First-principles data

Compound; Case; Method; Mean distance from iridium to the coordinated chlorine atoms [Å]; no. of H-bonds donated to outer H₂O; Number of hydrogen bonds accepted from outer-sphere water molecules
aqueous [IrCl6]²⁻; octahedral, doublet; B3LYP-D4/C-PCM with 12 explicit outer waters; 2.365; 0.00; 8